DFT results

When a neutral Cl vacancy defect (VCl) in beta-zirconium nitride chloride (24-atom cell, chemical potentials of the pure elements) is calculated with MACE-MPA-0+D3(BJ) (machine-learned potential), the formation energy E_f is 3.6 eV.